Calculations on LiCuAl<sub>2</sub>SeTe<sub>3</sub> (space group No. 1) with CAM-B3LYP yield a volume of 27 Å³/atom. With r²SCAN, we obtain for GaAl2As3 (space group I-4m2) (+2.4% biaxial strain in the (110) plane) a volume of 23 Å³/atom. Calculations on TaNi (space group Cmcm) with PBEsol yield a volume of 14 Å³/atom. Calculations on K<sub>3</sub>In<sub>2</sub>Br<sub>5</sub> (space group No. 139) with r²SCAN yield a volume of 36 Å³/atom. With r²SCAN, we obtain for Ag<sub>4</sub>CuSi (space group No. 123) a volume of 18 Å³/atom. Calculations on ScGaMgSe2Te2 (space group C2) with vdW-DF yield a volume of 33 Å³/atom. With r²SCAN, we obtain for RbPtF<sub>6</sub> (space group No. 166) (remark: doubtful: the cell's symmetry or starting geometry may have kept it from a lower structure) a volume of 16 Å³/atom. Calculations on Mg5S4Te (space group I-4m2) with TM yield a volume of 24 Å³/atom. Calculations on InAsO<sub>4</sub> (space group No. 141) with SevenNet-0 (machine-learned potential) yield a volume of 13 Å³/atom. Calculations on TiSiC<sub>2</sub> (space group No. 186) (at 20 gigapascals) with r²SCAN yield a volume of 11 Å³/atom. With PET-OMat-S (machine-learned potential), we obtain for ordered Si<sub>0.5</sub>Ge<sub>0.5</sub> (space group No. 186) a volume of 22 Å³/atom. Calculations on BaTiP<sub>2</sub>O<sub>8</sub> (space group No. 164) with MACE-MPA-0 (machine-learned potential) yield a volume of 15 Å³/atom.